DFT results

| formula | space group | method | remark | highest optical phonon frequency at Γ [cm^-1] |
|---|---|---|---|---|
| AlMoNi2 | P4/mmm | WC | without LO-TO splitting | 336 |
| MgIrCoAl | F-43m | PBEsol | without LO-TO splitting | 366 |